Calculated properties

At the ωB97M-V//r²SCAN+rVV10 with a CCSD(T) cluster correction level, the reaction O-H* + AlEt3 → O-AlEt2* + C2H6 (AlEt3 = triethylaluminium) on methylated a-SiO₂ (SiOCH model) with 2.8 Si-CH₃ and 1.4 OH per nm² (1.45 nm² supercell) (remark: r2SCAN+rVV10 missed its lab check on barriers; one patch of a glass that a learned potential made; the slab may have a lower form) shows an E_TS relative to the separated reactants of -0.69 eV.